Simulation summary

When MgScCu$_{2}$ (space group P4/mmm) is calculated with r2SCAN, the room-temperature resistivity is 12.4 μΩ·cm.

We ran r2SCAN on Sc2S (space group P63/mmc) and found that its room-temperature resistivity is 71.0 μΩ·cm.

We ran PBEsol on La$_{2}$Rh$_{3}$Au (space group R-3m) (using the La$_{2}$Rh$_{3}$Ni cell parameters) and found that its room-temperature resistivity is 34.1 μΩ·cm.

When LaScPt$_{2}$Zn (space group I-4m2) is calculated with r2SCAN, the room-temperature resistivity is 50.2 μΩ·cm.

We ran r2SCAN on RhZnCu4 (space group F-43m) (on the lattice of RhAuCu4) and found that its room-temperature resistivity is 20.1 μΩ·cm.

When MgCu$_{6}$In (space group P-6m2) is calculated with PBEsol, the room-temperature resistivity is 5.9 μΩ·cm.

We ran r2SCAN on La$_{2}$Cu$_{2}$GeSi (space group P4mm) (using the La$_{2}$Ru$_{2}$GeSi cell parameters) and found that its room-temperature resistivity is 57.2 μΩ·cm.

We ran PBEsol on Ti$_{2}$GaN (space group P6$_{3}$/mmc) and found that its room-temperature resistivity is 20.4 μΩ·cm.

When Mg$_{2}$IrCu$_{3}$ (space group R-3m) is calculated with r2SCAN, the room-temperature resistivity is 13.9 μΩ·cm.

We ran PBEsol on fluorite-type NiSi$_{2}$ ((001) in-plane biaxial strain of +2%, no out-of-plane cell relaxation) and found that its room-temperature resistivity is 11.2 μΩ·cm. Measurements on unstrained NiSi2 (Fm-3m) find a resistivity of 50 μΩ cm.

We ran r2SCAN on MgSc2CSn (space group P4/mmm) (remark: doubtful) and found that its room-temperature resistivity is 23.3 μΩ·cm.

We ran r2SCAN on HfTiMoCu (space group F-43m) and found that its room-temperature resistivity is 19.3 μΩ·cm.